| Crystal | Space group | Case | Theory | Remark | Result |
|---|---|---|---|---|---|
| Rh2CuAl8 | C2/m | - | DFT (PBEsol) | - | Debye temperature from elastic wave velocities 446.0 K |
| ordered PbS0.4Se0.2Te0.4 | C2/m | - | DFT (PBEsol) | - | compression modulus 51 GPa |
| Mn5Si3-type Y5Si3 | - | substitutional titanium impurity at the yttrium site (Ti(Y)) (15-fold site), 1 of 20 replaced | vdW-DF-cx | doubtful: it includes the strain energy of another functional's geometry | substitution energy E_sub 1.21 eV |
| ordered GaTe0.25S0.75 | P3m1 | substitutional bismuth impurity at the tellurium site (Bi(Te)), 1 of 4 replaced | SG4 | - | calculated HOMO-LUMO energy gap ΔEHL 0.000 eV |
| Co1 In2 Zr6 | P-62m | substitutional magnesium impurity at the indium site (Mg(In)), x_Mg = 16.7% | rev-vdW-DF2 | - | mean density of states in a window of roughly ±0.4 eV centred on EF 1.179 states/eV per atom |
| La2PdAu3Ge4 | P4mm | Pt substituting for Au (5-fold site), 1 in 12 | WC | doubtful: it includes the strain energy of another functional's geometry | substitution energy E_sub -1.04 eV |
| CdIn2GeAs4 | I-42m | (100) surface, 12.0 Å film | DFT (PBEsol) | - | calculated energy band gap 0.00 eV |
| Mg3La4 | Cmmm | Sn substituting for Mg, 1 in 12 | mBEEF | - | mean density of states in a window of roughly ±0.4 eV centred on EF 1.308 states/eV per atom |